Calculated properties

| Crystal | System | Theory | Remark | Result |
|---|---|---|---|---|
| cobalt at the (11-21)[1-100] symmetric tilt grain boundary in hcp ruthenium | segregation site: most open Ru, boundary area per solute atom = 0.84 nm² | DFT (r2SCAN) | this method missed its lab check | solute segregation energy, referenced to a substitutional site in bulk Ru (negative values favour segregation) -0.38 eV |
| titanium at the coincidence interface joining Ru(0001) to bcc Ta(110) | substituting on the most open Ru site, one solute atom per 0.76 nm², matched at 6:5 surface cells, rotated by 19.5°, Ta strained by 0.2% and -1.8% | DFT (r2SCAN) | not checked against measurements; an idealized interface, with no sites tried inside the Ta | solute segregation energy, referenced to a substitutional site in bulk Ru (negative values favour segregation) 0.24 eV |
| P at the Ru(0001)/TiN(111) coincidence interface with N-terminated TiN | solute on an Ru site, 1.4 Å from the interface, 1.01 nm²/solute, 16:13 matched surface cells, rotated 13.9°, TiN strained by 0.3%/0.3% | DFT (r2SCAN) | not checked against measurements; an idealized interface, with no sites tried inside the TiN | solute segregation energy, referenced to a substitutional site in bulk Ru (negative values favour segregation) -0.78 eV |
| S at the coincidence interface of Ru(0001) with Al-terminated α-Al2O3(0001) | one solute atom per 0.76 nm², matched at 3:1 surface cells, rotated by 30°, Al2O3 strained by -1.6% and -1.6% | RPBE | not checked against measurements; an idealized interface, with no sites tried inside the Al2O3; the cell's two interfaces act on each other across the thin layer; a lower structure may exist | minimum segregation energy over all sites, relative to a substitutional site in bulk Ru (negative if bound) -1.67 eV |
| Cu at the coincidence interface between Ru(0001) and bilayer graphene | substituting for Ru 3.3 Å from the interface plane, one solute atom per 0.82 nm², matched at 13:16 surface cells, rotated by 13.9°, graphene strained by -1% and -1% | r2SCAN+rVV10 | not checked against measurements; an idealized interface, with no sites tried inside the graphene | solute segregation energy, referenced to a substitutional site in bulk Ru (negative values favour segregation) 0.17 eV |
| S at the coincidence interface of Ru(0001) with β-Si3N4(0001) | substituting on the most compressed Ru site, one solute atom per 1.58 nm², matched at 25:3 surface cells, rotated by 30°, Si3N4 strained by 2.6% and 2.6% | DFT (r2SCAN) | not checked against measurements; an idealized interface, with no sites tried inside the Si3N4 | solute segregation energy, referenced to a substitutional site in bulk Ru (negative values favour segregation) -0.72 eV |
| Ta at the coincidence interface of Ru(0001) with Ta-terminated WC-type TaN(0001) | one solute atom per 1.01 nm², matched at 16:13 surface cells, rotated by 13.9°, TaN strained by 2.2% and 2.2% | DFT-PBEsol | not checked against measurements; an idealized interface, with no sites tried inside the TaN | minimum segregation energy over all sites, relative to a substitutional site in bulk Ru (negative if bound) -0.21 eV |
| Si at the Ru(0001)/N-terminated wurtzite AlN(000-1) coincidence interface | solute on an Ru site, 1.0 Å from the interface, 0.76 nm²/solute, 4:3 matched surface cells, rotated 30°, AlN strained by 0.5%/0.5% | DFT (r2SCAN) | not checked against measurements; an idealized interface, with no sites tried inside the AlN | solute segregation energy, referenced to a substitutional site in bulk Ru (negative values favour segregation) -0.44 eV |